Simulation summary

Task: estimate the r²SCAN with HSE06 band edges result for the Co interstitial in LiNbO3-type lithium metatantalate (with the pure elements as reservoirs) (remark: a lower state may be missing; not checked against measurements).
Answer: energy of defect formation with the Fermi level at the gap centre 0.20 eV and equilibrium charge state for a mid-gap Fermi level 3 e

Task: estimate the harmonic transition-state theory on optB88-vdW//rev-vdW-DF2 result for the reaction Ir(EtCp)(CO)2* + H* → Ir(CO)2* + EtCpH* on Ir(111) (EtCpH: 1-ethylcyclopentadiene) (remark: the same calculation in rev-vdW-DF2 missed its lab check on barriers; an adsorbate's ring lies on the surface, and has nearly left its metal; the saddle is only one stage's, and another may be higher; DFT didn't follow the whole path).
Answer: log10 of the forward rate constant in s⁻¹ at 200 °C, per site at unit coverages -4.0, log10 of the forward rate constant in s⁻¹ at 300 °C, per site at unit coverages -1.2 and log10 of the forward rate constant in s⁻¹ at 400 °C, per site at unit coverages 0.8

Task: estimate the rev-vdW-DF2 result for an ordered monolayer of the phosphonic acid C12H27O3P (R-PO(OH)2 → RPO3H* + H*, R = dodecyl, H* on a surface anion) on clean (100) facet of MgO (3.25 molecules per nm², 2 per cell) (remark: not checked against measurements).
Answer: monolayer formation energy per molecule from the uncoated substrate and the vapor (negative values favorable) -3.08 eV and SAM formation energy per area vs the unfunctionalized surface and gas-phase precursor (favorable when negative) -10.0 eV/nm²

Q: What does HSE06 on r²SCAN geometries give for an O atom (bonded to 2 In and 2 Ga; 3.16 Å from the defect) at an O vacancy (charge 0; the missing O was bonded to 1 In and 2 Ga; nearest metals In at 1.7 Å, Ga at 1.8 Å, Ga at 2.6 Å, Ga at 3.1 Å and In at 3.8 Å) in amorphous In-Ga-Zn-O (In:Ga:Zn = 3:2:1) (remark: such values missed their lab check; a learned potential made the glass)?
A: The ¹⁷O C_Q is -2.35 MHz.